DFT results

Q: What does r²SCAN give for a neutral missing Cu atom in CuThPO (R-3m) (Cu-rich)?
A: The defect formation enthalpy ΔHf is 1.36 eV.